Simulation summary

| Crystal | Case | Theory | Remark | net GPC (Ir, 400 °C) [atoms/nm²] |
|---|---|---|---|---|
| Ir(EtCp)(COD)/NH3/H2 thermal ALD process for Ir on Ir(111) | doses: 10 Pa for 2 s then 100 Pa for 10 s then 100 Pa for 10 s, with 5 s purges, cod: 1,5-cyclooctadiene | a mean-field microkinetic model on rev-vdW-DF2 (worse than guessing on published processes) | this model missed its lab check; the model has no sink for the precursor's carbon, so any that stays limits growth; self-limited growth | 1.3 |